Computed values

NiSi$_2$(111) (CaF2 structure type, Si termination) + 1 adsorbed Al atom per surface unit of the calculation, cleaved so that the top layer lies 0.78 Å above the next layer, (Ni), surface cell of 151 Å² | r²SCAN | avg. Ni-Al bond length, deposit–substrate: 2.56 Å | avg. Si-Al bond length, deposit–substrate: 2.57 Å